compound; symmetry; system; method; remark; isotropic ¹¹⁵In hyperfine coupling a [MHz]; axial ¹¹⁵In hyperfine coupling b (A∥ = a + 2b) [MHz]
bixbyite In2O3; Ia-3; C on O's site, charge +3, spin 1/2, about C1 symmetry, nucleus: In with 5 O at 2.09 to 2.18 Å, 4.19 Å from the atom with the most spin; PBEsol on HSE06 geometries; "this charge is never the stable one; the isotropic part lacks core polarization"; 117; 1.69